When Ba3Zn2Al4 in P-6m2 is calculated with r²SCAN, the D(E$_{F}$) is 0.54 per eV per atom.
We ran r2SCAN+rVV10 on MgMn$_{2}$Te$_{4}$ in #227 and found that its D(E$_{F}$) is 0.40 per eV per atom.
We ran r²SCAN on Mn$_{4}$GeSe$_{8}$ in #166 and found that its D(E$_{F}$) is 0.38 per eV per atom.
When Mg$_{3}$IrIn$_{3}$Ge$_{2}$ in #189 is calculated with r²SCAN, the D(E$_{F}$) is 0.33 per eV per atom.
When YGaAl in Pnma is calculated with r²SCAN, the D(E$_{F}$) is 0.56 per eV per atom.
When CaPt2Sn4 in Pnma is calculated with r²SCAN, the D(E$_{F}$) is 0.42 per eV per atom.
We ran r²SCAN on SrCuAs2 in P4/nmm and found that its D(E$_{F}$) is 0.54 per eV per atom.
We ran r²SCAN on Ca$_{2}$Cu$_{4}$GeSb$_{3}$ in #115 and found that its D(E$_{F}$) is 0.29 per eV per atom.
We ran r²SCAN on VCrNi6 in Amm2 and found that its D(E$_{F}$) is 0.86 per eV per atom.
When Sc$_{2}$Zn$_{3}$In$_{3}$ in #187 is calculated with r²SCAN, the D(E$_{F}$) is 0.38 per eV per atom.
When Ta$_{5}$FeRu$_{6}$ in #71 is calculated with r²SCAN, the D(E$_{F}$) is 0.44 per eV per atom.
We ran r²SCAN on Sc$_{4}$CoRh$_{2}$Ga in #166 and found that its D(E$_{F}$) is 0.43 per eV per atom.